Simulation summary

rock-salt EuSe in Fm-3m
functional: vdW-DF-cx
remark: the same as without the splitting, since it is a metal in vdW-DF-cx
highest phonon at Γ with LO-TO splitting: 150 cm⁻¹
measured: zone-centre LO phonon = 182 cm⁻¹ (cubic, 300 K, IR measurement)